Calculated properties

| crystal | symmetry | system | theory | remark | energy of formation [eV per atom] |
|---|---|---|---|---|---|
| SnTiSr2O6 | P4/mmm | - | rSCAN | doubtful: it includes the strain energy of another functional's geometry | -2.9 |
| Al3InO6 | Cm | - | PBEsol+D3(BJ) | doubtful: it includes the strain energy of another functional's geometry | -2.7 |
| NbSiC2 | P3m1 | - | optB88-vdW | doubtful: it includes the strain energy of another functional's geometry | 0.0 |
| SiGe7 | P-43m | - | r2SCAN meta-GGA | doubtful: it includes the strain energy of another functional's geometry | 0.0 |
| MoWS2Se2 | Pm | - | r2SCAN meta-GGA | doubtful: it includes the strain energy of another functional's geometry | -0.8 |
| Ni2SbPS6 | P31m | two-dimensional crystal, 1 layer | SevenNet-l3i5 (machine-learned potential) | doubtful: it includes the strain energy of another functional's geometry | -0.2 |
| Ge3Si2C | Imm2 | - | r²SCAN+D3(BJ) | doubtful: it includes the strain energy of another functional's geometry | 0.3 |
| NiHfGeSi | P2_1/m | - | PET-OMat-S (machine-learned potential) | - | -0.4 |
| Ga2PAs | Pmn2_1 | - | DFT (PBE) | - | -0.4 |
| VP2O7 | P2_1 | - | WC | doubtful: it includes the strain energy of another functional's geometry | -2.2 |
| GaScO3 | R-3 | - | DFT (PBEsol) | - | -2.7 |
| Sn2AsBr | Pmn2_1 | - | DFT (PBE) | doubtful: it includes the strain energy of another functional's geometry | -0.4 |
| Li2F | P-3m1 | - | DFT (PBE) | - | -1.9 |
| ZrHfY4O10 | Amm2 | - | DFT (PBE) | - | -3.6 |
| Zn11Ir2 | I-43m | - | DFT (PBE) | doubtful: it includes the strain energy of another functional's geometry | -0.2 |
| Fe2Ni2B3 | C2/c | - | PET-OMat-S (machine-learned potential) | - | -0.2 |